Q: What does GGA-PBE give for Ag1 Au1 Sb2 [Cmmm, No. 65] (at 1.5 GPa)?
A: The density of states within about 0.2 eV of the Fermi level is 0.385 states/eV per atom and the mean Fermi velocity is 12.25 10⁵ m/s.

Task: estimate the GGA-PBE result for CoRuAl2 [P4/mmm] (+1.5% uniaxial strain along [001]).
Answer: density of states within about 0.2 eV of the Fermi level 0.558 states/eV per atom, mean Fermi velocity 3.917 10⁵ m/s, energy relative to the unstrained cell 2.110 meV/atom and uniaxial stress, positive in tension 3.456 GPa

Task: estimate the optB86b-vdW result for Ge1 S1 Se1 Zn1 [Pmm2, No. 25].
Answer: density of states within about 0.2 eV of the Fermi level 0.089 states/eV per atom

Q: What does WC give for In (indium) [I-43d, No. 220] (-1% biaxial strain in the (001) plane) (remark: doubtful: the k-mesh, or the interpolation on it, may be too coarse)?
A: The density of states within about 0.2 eV of the Fermi level is 0.514 states/eV per atom.

Q: What does GGA-PBEsol give for hcp Al [P63/mmc]?
A: The density of states within about 0.2 eV of the Fermi level is 0.410 states/eV per atom, the mean Fermi velocity is 15.05 10⁵ m/s, the shear modulus (Hill average) is 22.74 GPa, the Young's modulus (Hill average) is 62.28 GPa, the elastic constant C11 is 121.3 GPa and the elastic constant C12 is 62.07 GPa.
As measured, Al (Fm-3m) has a shear modulus of 27 GPa (291 K). As measured, Al (fcc, Fm-3m) has a Young's modulus of 70 GPa.

Q: What does WC give for B2 N1 Sb1 [P3m1, No. 156]?
A: The density of states within about 0.2 eV of the Fermi level is 0.238 states/eV per atom and the mean Fermi velocity is 4.411 10⁵ m/s.

Task: estimate the GGA-PBEsol result for C1 Hg1 Ru3 [Pm-3m, No. 221] (-2% uniaxial strain along [110]).
Answer: density of states within about 0.2 eV of the Fermi level 1.318 states/eV per atom

Q: What does GGA-PBEsol give for Co2 Nb1 [Fd-3m, No. 227] (on the lattice of MoCo2)?
A: The density of states within about 0.2 eV of the Fermi level is 1.444 states/eV per atom and the largest spin moment on one atom is 0.000 μB.

Q: What does r²SCAN+rVV10 give for RuCo3GeSi3 [R3] (+1.5% biaxial strain in the (0001) plane)?
A: The density of states within about 0.2 eV of the Fermi level is 0.522 states/eV per atom, the spin polarisation near the Fermi level is -55.08 % and the largest spin moment on one atom is 0.502 μB.

Task: estimate the GGA-PBEsol result for Se3 Te1 [P4/mmm, No. 123] (+1.6% uniaxial strain along [001]).
Answer: density of states within about 0.2 eV of the Fermi level 0.514 states/eV per atom and uniaxial stress, positive in tension 1.578 GPa

Task: estimate the GGA-PBE result for In4Te3 (tetraindium tritelluride) [R-3m, No. 166].
Answer: density of states within about 0.2 eV of the Fermi level 0.497 states/eV per atom

Q: What does rev-vdW-DF2 give for 1T-TiSe2 [P-3m1] (remark: doubtful: the average over energy may be far from the value at the Fermi level itself, and can even change the other way)?
A: The density of states within about 0.2 eV of the Fermi level is 0.339 states/eV per atom.

Q: What does SCAN give for ordered InP0.25As0.25Sb0.5 [R3m, No. 160]?
A: The density of states within about 0.2 eV of the Fermi level is 0.043 states/eV per atom.

Q: What does GGA-PBEsol give for Cd1 Cu1 Ga1 [Pmmm, No. 47] (-2.25% biaxial strain in the (001) plane)?
A: The density of states within about 0.2 eV of the Fermi level is 0.301 states/eV per atom and the mean Fermi velocity is 10.60 10⁵ m/s.

Task: estimate the WC result for CaYSbS [P4/mmm].
Answer: density of states within about 0.2 eV of the Fermi level 0.052 states/eV per atom

Q: What does revPBE give for RuAl (ruthenium aluminide) [P-6m2, No. 187]?
A: The density of states within about 0.2 eV of the Fermi level is 0.560 states/eV per atom and the mean Fermi velocity is 5.904 10⁵ m/s.

Q: What does LDA give for Cr2PSb [P-6m2] (on the lattice of Cr2PAs)?
A: The density of states within about 0.2 eV of the Fermi level is 0.613 states/eV per atom, the mean Fermi velocity is 2.742 10⁵ m/s, the spin polarisation near the Fermi level is 35.56 % and the largest spin moment on one atom is 2.072 μB.

Q: What does LDA give for Co2 Ni2 Pd1 Pt3 [Pmm2, No. 25] (-3% biaxial strain in the (100) plane)?
A: The density of states within about 0.2 eV of the Fermi level is 1.531 states/eV per atom, the spin polarisation near the Fermi level is -64.38 % and the largest spin moment on one atom is 1.843 μB.

Q: What does GGA-PBE give for C4 Hf1 Mo1 Si2 [P3m1, No. 156] (-2% biaxial strain in the (0001) plane) (remark: doubtful)?
A: The density of states within about 0.2 eV of the Fermi level is 0.263 states/eV per atom.

Task: estimate the rSCAN result for Al1 Zn2 Zr1 [P4/mmm, No. 123].
Answer: density of states within about 0.2 eV of the Fermi level 0.302 states/eV per atom and mean Fermi velocity 6.582 10⁵ m/s

Task: estimate the rev-vdW-DF2 result for ordered Ta0.75Nb0.25C [Cmmm, No. 65] (-1% uniaxial strain along [010]).
Answer: density of states within about 0.2 eV of the Fermi level 0.324 states/eV per atom, energy relative to the unstrained cell 2.499 meV/atom and uniaxial stress, positive in tension -7.707 GPa

Task: estimate the PW91 result for Co1 Nb1 Rh1 Ru1 [Pmmm, No. 47] (+4.5% biaxial strain in the (001) plane, other dimensions held).
Answer: density of states within about 0.2 eV of the Fermi level 1.034 states/eV per atom and mean Fermi velocity 3.563 10⁵ m/s

Task: estimate the AM05 result for Mo6 Ta1 W1 [Pm, No. 6].
Answer: density of states within about 0.2 eV of the Fermi level 0.541 states/eV per atom

Q: What does vdW-DF-C09 give for Al1 Zr1 [P4/mmm, No. 123] (+0.8% uniaxial strain along [001])?
A: The density of states within about 0.2 eV of the Fermi level is 0.752 states/eV per atom, the mean Fermi velocity is 4.896 10⁵ m/s, the energy relative to the unstrained cell is 0.372 meV/atom and the uniaxial stress, positive in tension is 0.725 GPa.